Cs2Sb2STe2Se [No. 1] (constrained to the Rb2Sb2STe2Se lattice) was studied in DFT (r2SCAN), where its mean distance to the nearest neighbour equals 2.827 Å and its mean distance from the Cs site to its 5 nearest neighbours equals 3.609 Å.

the potassium platinum selenide K2PtSe2 [No. 71] (constrained to the K2PtS2 lattice) was studied in DFT (r2SCAN), where its mean distance to the nearest neighbour equals 2.767 Å and its mean distance from the Se site to its 2 nearest neighbours equals 2.454 Å.

intermetallic Ta3Cu [No. 223] (constrained to the Ta3Au lattice) was studied in DFT (r2SCAN), where its mean distance to the nearest neighbour equals 2.684 Å and its mean distance from the Cu site to its 12 nearest neighbours equals 2.915 Å.

In2GaBSb2As2 [Pmm2] (on the lattice of In2GaBSb2P2) was studied in DFT (r2SCAN), where its mean distance to the nearest neighbour equals 2.381 Å and its mean distance from the As site to its first shell of neighbours equals 2.421 Å.

Within DFT (r2SCAN), the calcium indium oxide CaIn2O4 [No. 63] (constrained to the CaSc2O4 lattice) is found to have a mean distance to the nearest neighbour of 2.132 Å and a mean distance from the In site to its 6 nearest neighbours of 2.161 Å.

intermetallic AgPt [No. 129] (constrained to the RuPt lattice) was studied in DFT (r2SCAN), where its mean distance to the nearest neighbour equals 2.715 Å and its mean distance from the Ag site to its 12 nearest neighbours equals 2.738 Å.

Within DFT (r2SCAN), CsKAg2O4 [C2] (-3% biaxial strain in the (001) plane, other dimensions held) is found to have a mean distance to the nearest neighbour of 2.194 Å, a shortest distance from Ag to its first shell of neighbours of 1.987 Å and a longest distance from Ag to its first shell of neighbours of 2.013 Å.

Within DFT (r2SCAN), MgPbP2O8 [No. 12] (constrained to the MgSnP2O8 lattice) is found to have a mean distance to the nearest neighbour of 1.612 Å and a mean distance from the Pb site to its 6 nearest neighbours of 2.161 Å.